Calculated properties

Task: estimate the r2SCAN meta-GGA result for Ru-for-Si substitution at the Σ9 (221)[1-10] STGB of fluorite-structured CoSi2 (solute coverage 0.79 atoms/nm²) (remark: not checked against measurements).
Answer: segregation energy from the same sort of site in bulk CoSi2 (negative if bound) (most stable site) -1.21 eV